First-principles data

La6CSb2(111) slab (Fm-3m, no. 225), 11.5 Å film | DFT-HSE06 (remark: doubtful: it includes the strain energy of another functional's geometry) | surface energy 0.62 J/m2
Sr2Zn3InAl4 (C222), Li substituting for Zn (4-fold site), 1 in 9 | DFT-r2SCAN | substitution energy -0.09 eV
U3H2O10 (P-1, no. 2), point defect F_O (site 5 of 5), 1 in 20 | DFT-HSE06 (remark: doubtful) | calculated widest gap near the Fermi level 2.370 eV
SnNbTi2 (Fm-3m, no. 225), neutral point defect Ti_Sn, 32-atom cell, from the pure elements | DFT-r2SCAN | formation energy 1.47 eV
Ga2Cu4Au5(100) slab (C2/m, no. 12), 4.3 Å film | DFT-HSE06 (remark: doubtful: it includes the strain energy of another functional's geometry) | surface energy 1.14 J/m2
Nb5Se4 (I4/m) | GFN1-xTB (tight binding) | density of states within about 0.4 eV of the Fermi level 1.430 states/eV per atom
TaScS4 (P2/m, no. 10), freestanding sheet, 1 layer | rev-vdW-DF2 | formation energy -1.39 eV/atom
AgAlS2 (P3m1), Hg substituting for Al, 1 in 9 | MACE-MPA-0+D3(BJ) (machine-learned potential) | substitution energy 3.35 eV
Ga3AlMg2O8 (Cm, no. 8) | GW (G₀W₀@HSE06) | calculated band gap 5.88 eV
gallium tantalate(010) slab (Pnc2, no. 30), 11.6 Å film | DFT-r2SCAN | surface energy 2.04 J/m2
CaAg5 (F-43m), neutral Ca vacancy, 24-atom cell, Ca-rich | AM05 (remark: doubtful) | formation energy 2.95 eV
Y2RuPt3Ga4 (P-4m2), neutral Ru-on-Pt antisite (5-fold site), 40-atom cell, from the pure elements | DFT-PBEsol | formation energy 1.60 eV
Mo15W (Cmmm, no. 65), neutral point defect H_i, 32-atom cell | optPBE-vdW | density of states within about 0.4 eV of the Fermi level 0.681 states/eV per atom
Ga2Ba5Sb (Fmmm, no. 69) | DFT-r2SCAN | lattice constant a 12.36 Å | lattice constant b 12.38 Å | lattice constant c 16.84 Å
Ga8As5N3 (I4/mmm) | PET-OMat-S (machine-learned potential) | volume 16.3 Å³/atom
AlRu6Nb2Ti3 (Pmm2, no. 25), neutral point defect Vac_Ti (next to 1 Al, 1 Nb, 8 Ru and 4 Ti), 24-atom cell | DFT-HSE06 (remark: doubtful: the average over energy may be far from the value at the Fermi level itself, and can even change the other way) | density of states within about 0.4 eV of the Fermi level 0.234 states/eV per atom
GeSi8C (R3m, no. 160) | DFT-PBEsol | lowest optical phonon at the zone centre (negative if imaginary) 67.60 cm⁻¹
CaBa2B2S6 (C2/m, no. 12) | SevenNet-l3i5 (machine-learned potential) | volume 24.8 Å³/atom
Cs2PoAt6 (Fm-3m, no. 225) | DFT-HSE06 | calculated smallest direct gap 1.936 eV
AgPd4Ca2Sb3 (P-4m2, no. 115), point defect In_Pd (site 1 of 3), 25% In | DFT-HSE06 | density of states within about 0.4 eV of the Fermi level 0.251 states/eV per atom
Pt3TeS4Se, neutral Se-on-S antisite (site 2 of 2) in a sheet, 36-atom cell, from the pure elements | DFT-HSE06 | formation energy 0.04 eV
Co2La4Mg3(110) slab (P2/m, no. 10), 9.9 Å film | DFT-PBEsol | calculated band gap 0.00 eV
Ru2TaHf3 (P4/mmm, no. 123) | HSE03 | density of states within about 0.4 eV of the Fermi level 0.523 states/eV per atom
Cs2PoI6(111) slab (Fm-3m, no. 225), 6.8 Å film | DFT-PBEsol | calculated band gap 1.82 eV
In2Te3 (P1) | OFR2 (remark: doubtful: it includes the strain energy of another functional's geometry) | formation energy -0.31 eV/atom [measured: In2Te3 (F-43m): formation enthalpy = -47 kcal/mol (298 K)]
Ti2Sn (P63/mmc), Fe substituting for Sn, 1 in 12 | r²SCAN+rVV10 | density of states within about 0.4 eV of the Fermi level 0.910 states/eV per atom
bcc chromium(311) slab, 3.8 Å film | PET-OMat-S (machine-learned potential) | surface energy 3.24 J/m2 [measured: Cr (Im-3m): mean surface energy = 2.3 J/m² (at the melting point)]
In5AsSb4 (I-4), (100) surface, 20.3 Å film | DFT-r2SCAN | mean distance to the nearest neighbour 2.771 Å | distance between the film's outermost nuclei 19.25 Å | shortest distance between two atoms 2.653 Å
Co5RuMoTa (Amm2, no. 38) | DFT-HSE06 | formation energy 0.33 eV/atom
MgZrPt2 (Cmcm) | DFT-PBEsol | volume 17.6 Å³/atom
BiTi4Hf2Sb (P-1, no. 2) | rMS-RPBEl (remark: doubtful: it includes the strain energy of another functional's geometry) | formation energy -0.30 eV/atom
Mo3V3Si2 (R32, no. 155), point defect Al_Si, 1 in 8 | DFT-HSE06 | substitution energy 1.07 eV